Simulation summary

Task: estimate the PBEsol result for CuAl2AsSe2 in I-4m2.
Answer: ΘD (elastic) 318.3 K

Task: estimate the HSEsol result for a neutral Hf vacancy in HfTaSSe3 in P3m1 (24-atom cell).
Answer: DOS near EF (about ±0.4 eV) 0.490 states/eV per atom